RbAg2RhF6 (space group R-3) | WC (remark: doubtful) | directional harmonic mean hole mass ⟨1/mh*⟩⁻¹ 9.033 m_0
Al2In3P3As2 (space group R3m), at 1.5 GPa | PET-OMat-S (machine-learned potential) | mean atomic volume 24.7 Å^3/atom
SnHf3H (space group Pm-3m) | DFT-PBEsol | mean atomic volume 16.9 Å^3/atom
TlAlNP (space group Pmc21) | DFT-r2SCAN | mean atomic volume 18.2 Å^3/atom